- Na₂HgF₆ (Pnnm, no. 58): hybrid DFT (HSE06) calculated minimum vertical gap between the valence and conduction bands 3.28 eV, calculated E_g (with SOC) 2.56 eV
- dicesium oxalate (Cs₂C₂O₄) (P2₁/c, no. 14): DFT (r2SCAN) effective hole mass along a direction tilted 16° from the c axis 9.5 m₀, hole eff. mass (b direction) 24 m₀
- Sc₄O₄Se₃ (Amm2, no. 38): DFT (r2SCAN) ΔE_f -2.89 eV atom⁻¹
- CuAu₅ (P4/mmm, no. 123): DFT (r2SCAN) density of states at the Fermi level 0.28 per eV per atom
- PdCu₃Ga₃ (P6₃/m, no. 176): DFT (r2SCAN) unscreened Drude plasma energy 6.47 eV, smallest principal value of unscreened ħω_p 5.80 eV, lowest bulk plasmon energy 15.35 eV, localised surface plasmon Q factor (−ε_1/ε_2) for 633 nm light 0.15, solar absorptance of an opaque sample 32 %, T_vis of a 10 nm film 22 %
- VHCl4 (C2/c): r²SCAN+U+rVV10 3d orbital population per V atom (occupied states) 3.4, VBM-referenced center of mass of the occupied V 3d partial DOS -1.89 eV, 1s orbital population per H atom (occupied states) 0.5, VBM-referenced center of mass of the occupied H 1s partial DOS -6.09 eV, 3p orbital population per Cl atom (occupied states) 5.4, VBM-referenced center of mass of the occupied Cl 3p partial DOS -2.61 eV
- Y2Pd3PtAl4 (P-4m2): DFT (r2SCAN) density of states at the Fermi level 0.66 per eV per atom
- Cs₂YNpSe₄ (P2/m, no. 10): r²SCAN+rVV10 DOS effective mass m_d* of the conduction band 1.1 m₀, conduction-band effective DOS at 300 K 3e+19 cm⁻³, splitting between the lowest CB and the next like-spin CB 0.00 eV, m_h* 0.99 m₀, hole DOS mass m_dh 2.6 m₀, hole effective density of states (Nv) at 300 K 1.1e+20 cm⁻³
- Cd₃Al₂Si₃O₁₂ garnet: DFT (r2SCAN) mean atoms-in-molecules (AIM) basin volume for Cd 13.1 Å3, mean atoms-in-molecules (AIM) basin volume for Al 3.2 Å3, mean atoms-in-molecules (AIM) basin volume for Si 2.9 Å3, mean atoms-in-molecules (AIM) basin volume for O 12.7 Å3
- PrZn₃As₃ (P6₃/mmc, no. 194): hybrid DFT (HSE06) (remark: 4f levels left out) calculated band gap 0.38 eV
- MgInCr₄Se₈ (F-43m, no. 216): DFT (r2SCAN) net magnetization 0.91 Bohr magnetons per atom
- NaCa₂Cl₅ (Cmcm, no. 63): r²SCAN+rVV10 shifted to the HSE06 gap direct absorption onset at α = 1 μm⁻¹ 7.06 eV, calculated onset–gap separation (E_onset − E_gap) 0.43 eV, direct absorption onset at α = 10 μm⁻¹ 7.34 eV, α at 589 nm (direct transitions only) 0.00 per μm, ideal solar cell efficiency for a 0.5 μm thick absorber with direct absorption only 0.0 %